r2SCAN predicts that SrCaS<sub>4</sub> [C2/m] has a theoretical density of 2.815 g/cm^3, an average distance from each atom to its closest neighbor of 2.398 angstrom, a unit cell dimension a of 7.353 angstrom, a b lattice parameter of 5.628 angstrom, a cell length c of 7.295 angstrom and an angle between the a and c axes of the conventional cell of 90.40 deg.